{"formula": "Sc3Zn4SnSi", "sg": "P-6", "xc": "PBEsol", "formation energy [eV/atom]": -0.54}
{"formula": "Ba2AlSnAs", "sg": "P21/m", "xc": "GAM", "formation energy [eV/atom]": -0.25}
{"formula": "Mg3CdB8", "sg": "P6/mmm", "xc": "PBEsol", "formation energy [eV/atom]": 0.03}
{"formula": "Mg2Cd3S2Se3", "sg": "Cm", "xc": "MS-B86bl", "remark": "doubtful: it includes the strain energy of another functional's geometry", "formation energy [eV/atom]": -0.88}
{"formula": "TeSO4", "sg": "Ima2", "xc": "BEEF-vdW", "remark": "doubtful: it includes the strain energy of another functional's geometry", "formation energy [eV/atom]": -1.04}
{"formula": "BaAuSbTe3", "sg": "P21/m", "xc": "PET-MAD-S 1.6+D3(BJ) (machine-learned potential)", "formation energy [eV/atom]": -0.73}
{"formula": "BaY2O4", "sg": "Fd-3m", "xc": "WC", "formation energy [eV/atom]": -3.49}
{"formula": "Pb3Sn2S5", "sg": "C2/m", "xc": "PBEsol", "remark": "doubtful: it relaxed to a cell whose proportions differ from the given one's by over 8%", "formation energy [eV/atom]": -0.51}
{"formula": "ordered Zn4Al0.5Ga0.5", "sg": "C2/m", "xc": "HSE06", "remark": "doubtful: it relaxed to a cell whose proportions differ from the given one's by over 8%", "formation energy [eV/atom]": 0.03}
{"formula": "Sc2Rh4Zn2B", "sg": "I4/mmm", "xc": "MACE-MPA-0 (machine-learned potential)", "formation energy [eV/atom]": -0.73}
{"formula": "Sr2MgSb2", "sg": "Cmc21", "xc": "PBEsol", "formation energy [eV/atom]": -0.94}
{"formula": "MgSnPb3Se5", "sg": "Cm", "xc": "HSE06", "formation energy [eV/atom]": -0.70}
{"formula": "InGaSTe", "sg": "P-3m1", "case": "nanosheet, thickness 1 layer", "xc": "MACE-MPA-0+D3(BJ) (machine-learned potential)", "formation energy [eV/atom]": -0.33}
{"formula": "TiWCo6Al4", "sg": "Pmmm", "xc": "BEEF-vdW", "remark": "doubtful: it includes the strain energy of another functional's geometry", "formation energy [eV/atom]": -0.42}
{"formula": "AgHg2GaSe4", "sg": "I-42m", "xc": "PBEsol", "formation energy [eV/atom]": -0.30}
{"formula": "Ti2Pt2GaSb", "sg": "I-42d", "xc": "PBEsol", "formation energy [eV/atom]": -0.85}
{"formula": "Ca2Rh2Fe2As3P", "sg": "C2", "xc": "PBEsol", "formation energy [eV/atom]": -0.72}
{"formula": "RuCuO4", "sg": "P21/c", "xc": "HSE06", "remark": "doubtful: it includes the strain energy of another functional's geometry", "formation energy [eV/atom]": -0.47}
{"formula": "BaAg2Ge2", "sg": "I4/mmm", "xc": "PBEsol", "formation energy [eV/atom]": -0.38}
{"formula": "ScIn3S6", "sg": "P21/m", "xc": "PET-OMat-S (machine-learned potential)", "formation energy [eV/atom]": -0.81}
{"formula": "Hf4Si4TeS3", "sg": "I4mm", "xc": "PBEsol", "formation energy [eV/atom]": -1.09}
{"formula": "Zr3CoNi2Al3", "sg": "P-62m", "xc": "SevenNet-0 (machine-learned potential)", "formation energy [eV/atom]": -0.63}
{"formula": "FeRh2Sn", "sg": "I4/mmm", "xc": "HSE06", "remark": "doubtful: it includes the strain energy of another functional's geometry", "formation energy [eV/atom]": -0.64}
{"formula": "Sc2PBi", "sg": "R3m", "xc": "PET-OMAD-S (machine-learned potential)", "formation energy [eV/atom]": -1.11}